DFT results

CuCd2GaSe4 (I-42m)
functional: PET-OMat-S (machine-learned potential)
formation enthalpy: -0.5 eV per atom

CuSbS2 (Pnma)
functional: PBE+D3(BJ)
formation enthalpy: -0.3 eV per atom
lab value: formation enthalpy -119 kJ/mol (298 K, EMF)

Ta2Nb3N5 (P-6m2)
functional: SCAN
remark: doubtful: it includes the strain energy of another functional's geometry
formation enthalpy: -1.3 eV per atom

In3PAs2 (P3m1)
functional: WC
formation enthalpy: -0.2 eV per atom

PbLaAl2O6 (R32)
functional: SCAN
remark: doubtful: it includes the strain energy of another functional's geometry
formation enthalpy: -2.9 eV per atom

ZrGe (Cmcm)
functional: PET-MAD-S 1.6 (machine-learned potential)
formation enthalpy: -0.9 eV per atom

In5N2P2As (I-4m2)
functional: GGA-PBEsol
formation enthalpy: 0.0 eV per atom

SnSi2Ge3 (I-4m2)
functional: AM05
formation enthalpy: 0.1 eV per atom